{"formula": "GaInSSe", "sg": "R3m", "case": "2D form, 2-layer", "xc": "r²SCAN+D3(BJ)", "computed smallest direct gap [eV]": 1.681}
{"formula": "AlZr₂N MAX phase", "case": "germanium on the aluminum site, Ge doping level: 25%", "xc": "WC", "density of states within about 0.4 eV of the Fermi level [states/eV per atom]": 0.396}
{"formula": "(112̄0) Ti surface", "sg": "P6/mmm", "case": "4.5 Å slab", "xc": "spline MEAM (force field)", "surface energy [J/m²]": 1.54, "expt.": "Ti (phase not stated): mean surface energy = 1.69 J/m² (solid-vapor, at the melting point)"}
{"formula": "indium aluminum gallium arsenide (In₃AlGa₄As₈)", "sg": "Pm", "xc": "DFT-LDA", "mean distance from Ga to its 4 nearest neighbours [Å]": 2.456, "mean distance from Al to its 4 nearest neighbours [Å]": 2.450}
{"formula": "HfZrNbN3", "sg": "P21/m", "xc": "MACE-MPA-0 (machine-learned potential)", "lowest optical phonon at the zone centre (negative if imaginary) [cm⁻¹]": 90.28}
{"formula": "Ag₂Sb₂TeSe₃", "sg": "I4/mmm", "xc": "DFT (PBEsol)", "volume [Å³ per atom]": 23.7}
{"formula": "CdI2-type FeBr2", "sg": "P-3m1", "case": "sheet, 1 layer", "xc": "rVV10", "cleavage energy [J/m²]": 0.29}
{"formula": "(112̄0) ordered Zr₀.₅Ti₀.₅N surface", "sg": "R3̄m", "case": "9.3 Å slab", "xc": "DFT (PBEsol)", "mean distance to the nearest neighbour [Å]": 2.084, "distance between the film's outermost nuclei [Å]": 7.657, "shortest distance between two atoms [Å]": 1.970}
{"formula": "L12 LaPb3", "sg": "Pm-3m", "case": "(111) surface, 8.6 Å film", "xc": "WC", "computed band gap [eV]": 0.00, "expt.": "bulk LaPb3 (Cu3Au type, Pm-3m): band gap = 0 eV (a metal, no gap)"}
{"formula": "BaCaGa4P4", "sg": "P-3m1", "case": "(11-20) surface, 7.9 Å film", "xc": "revPBE", "computed smallest direct gap [eV]": 0.637}
{"formula": "cobalt nickel arsenide (CoNiAs₂)", "sg": "Pnnm", "case": "(001) facet, 3.6 Å slab", "xc": "DFT (PBEsol)", "density of states within about 0.4 eV of the Fermi level [states/eV per atom]": 0.613}
{"formula": "rutile-type SiO₂", "case": "neutral silicon vacancy, 24-atom supercell", "xc": "DFT (PBEsol)", "remark": "doubtful: the moment doesn't fit the electron count, so bands are partly filled on this k-mesh", "net spin moment of the cell [μB]": 3.094, "largest spin moment on one atom [μB]": 0.434}
{"formula": "zirconium cobalt hydride (ZrCoH₃)", "sg": "Cmcm", "case": "(100) facet, 3.5 Å slab", "xc": "DFT (PBE)", "distance between the film's outermost nuclei [Å]": 2.228, "shortest distance between two atoms [Å]": 1.646}
{"formula": "lutetium gold germanide (LuAuGe)", "sg": "P6₃mc", "xc": "PET-OMat-S (machine-learned potential)", "formation energy [eV per atom]": -0.78}
{"formula": "Mo₂W₂SSe₇", "sg": "Cm", "case": "neutral antisite sulfur on the selenium sublattice (site 5 of 7), 24-atom supercell, elemental reference states", "xc": "MACE-MPA-0+D3(BJ) (machine-learned potential)", "formation energy [eV]": -0.40}
{"formula": "iron nickel silicide (FeNiSi₂)", "sg": "P2₁", "xc": "DFT (PBE)", "formation energy [eV per atom]": -0.53}
{"formula": "BaPbS2", "sg": "R-3m", "xc": "DFT (PBEsol)", "lattice constant a [Å]": 4.342, "lattice constant c [Å]": 21.16, "density [g/cm³]": 5.892, "mean distance to the nearest neighbour [Å]": 3.040, "shortest distance between two atoms [Å]": 3.015}
{"formula": "ordered SnS₀.₅Se₀.₅", "sg": "Pmn2₁", "xc": "DFT (PBE)", "computed smallest direct gap [eV]": 0.995}
{"formula": "niobium platinum silicide (NbPt₂Si₃)", "sg": "Pmc2₁", "case": "germanium on the silicon site (next to 1 Nb, 5 Pt and 2 Si), site fraction 1/12", "xc": "r²SCAN+D3(BJ)-ATM+SOC", "density of states within about 0.4 eV of the Fermi level [states/eV per atom]": 0.291}
{"formula": "ordered PtS₀.₄Se₁.₆", "sg": "C2/m", "case": "2D form, thickness 1 layer", "xc": "optB88-vdW", "cleavage energy [J/m²]": 0.45}
{"formula": "Si2GeN4", "sg": "P21/m", "case": "(010) surface, 4.4 Å film", "xc": "revPBE", "computed band gap [eV]": 0.72}
{"formula": "Mn3Si", "sg": "Fm-3m", "case": "(110) surface, 7.9 Å film", "xc": "RPBE", "spin polarisation near the Fermi level [%]": 11.89}
{"formula": "(100) HfSiO₄ surface", "sg": "Pmn2₁", "case": "6.0 Å slab", "xc": "revPBE", "ionization energy [eV]": 6.88}
{"formula": "tetrataenite (FeNi)", "case": "(110) facet, 3.5 Å slab", "xc": "SevenNet-l3i5 (machine-learned potential)", "surface energy [J/m²]": 1.65}